When Gd2FeIr3Si4 [P-4m2] is calculated with r2SCAN, the formation enthalpy is -0.99 eV atom⁻¹.